First-principles data

formula  symmetry  case  method  result
L12 Pd3Sn  Pm-3m  -  RPBE  lowest optical phonon at the zone centre (negative if imaginary) 97.50 cm⁻¹
NbS₂  -  sheet, lattice parameters set to VS₂ values  PBEsol  lowest optical phonon at the zone centre (negative if imaginary) 226.2 cm⁻¹
LiGaMo₂O₈  P1̄  (010)-plane biaxial strain: -2.4%  PBEsol  lowest optical phonon at the zone centre (negative if imaginary) 82.30 cm⁻¹; mean electronic relative permittivity 3.971; long-wavelength refractive index (mean over directions) 1.993
CdHgTe₂  P4̄m2  -  PBEsol  lowest optical phonon at the zone centre (negative if imaginary) 25.58 cm⁻¹